Calculated properties

compound & symmetry & case & functional & result \\
\hline
TiGeO$_{4}$ & #113 & - & rigid-ion Morse (force field) & volume 9.9 Å³ per atom \\
Zn7S4Se3 & R3m & +2.4% biaxial strain in the (0001) plane & GGA-PBEsol & strain normal to the (0001) plane -1.485 % \\